Simulation summary

At the DFT (r2SCAN) level, SrMgAg$_{2}$Sn$_{2}$ (P$\bar{3}$m1) shows an E$_{form}$ of -0.35 eV per atom. At the DFT (r2SCAN) level, Zr$_{3}$TiZn$_{2}$ (Cmmm) shows a Zr 4d partial density of states at the Fermi level per eV per Zr atom of 1.04, a Ti 3d partial density of states at the Fermi level per eV per Ti atom of 0.51 and a Zn 3d partial density of states at the Fermi level per eV per Zn atom of 0.018.